Formula & Case & Theory & Remark & WBI(Ge–Ge_leaving) & IAO charge on the central Ge atom [e] & IAO-derived partial atomic charge on the Ge being displaced [e] \\
\hline
second transition state in the aqueous oxidation of the Ge-Ge bond of Ge(OGeH3)3-GeH3 (a cluster model of germanium under its native oxide) by HO2⁻ & 3 further explicit waters, etchant at 1 mol/L, multistep oxidation; at this point: Ge-O forms, Ge-Ge breaks and O-O breaks & ωB97M-V/SMD//B3LYP-D4 & probably too high, as this functional overestimates saddles with a long O-O bond & 0.58 & 1.39 & 0.34 \\